Computed values

ordered Ba0.5Ca0.5As (space group P-6m2) by r2SCAN+rVV10 and r2SCAN (remark: signs depend on the cell's orientation) -> piezoelectric coefficient d22 -1.4 pC/N
Eu2GeS4 (space group P2_1) by r2SCAN and HSE06 (remark: signs depend on the cell's orientation) -> piezoelectric coefficient d34 -2.0 pC/N, piezoelectric coefficient d36 -0.9 pC/N
Cu2ZnSnSeS3 (space group P1) by r²SCAN (remark: signs depend on the cell's orientation) -> piezoelectric coefficient d31 -0.8 pC/N, piezoelectric coefficient d32 0.6 pC/N, piezoelectric coefficient d33 0.0 pC/N, piezoelectric coefficient d34 0.0 pC/N, piezoelectric coefficient d35 0.0 pC/N, piezoelectric coefficient d36 3.9 pC/N
BGSe (space group Pc) by r2SCAN+rVV10 and r2SCAN (remark: signs depend on the cell's orientation) -> piezoelectric coefficient d31 0.4 pC/N, piezoelectric coefficient d32 -3.5 pC/N, piezoelectric coefficient d33 4.3 pC/N, piezoelectric coefficient d35 14.2 pC/N
SrGeS2 (space group Pm) by r²SCAN (remark: signs depend on the cell's orientation) -> piezoelectric coefficient d31 -3.3 pC/N, piezoelectric coefficient d32 1.8 pC/N, piezoelectric coefficient d33 -3.0 pC/N, piezoelectric coefficient d35 -13.8 pC/N
Li2SrSnS4 (space group I-42m) by r²SCAN (remark: signs depend on the cell's orientation) -> piezoelectric coefficient d14 -9.0 pC/N, piezoelectric coefficient d36 -26.3 pC/N
KLaP4O12 (space group P21) by r²SCAN (remark: signs depend on the cell's orientation) -> piezoelectric coefficient d14 4.5 pC/N, piezoelectric coefficient d16 -0.6 pC/N, piezoelectric coefficient d21 2.2 pC/N, piezoelectric coefficient d22 5.0 pC/N, piezoelectric coefficient d23 -2.4 pC/N, piezoelectric coefficient d25 3.5 pC/N
W3Ca2O8 (space group Cm) by r2SCAN+U (remark: signs depend on the cell's orientation) -> piezoelectric coefficient d31 -1.9 pC/N, piezoelectric coefficient d32 -0.6 pC/N, piezoelectric coefficient d33 3.1 pC/N, piezoelectric coefficient d35 7.4 pC/N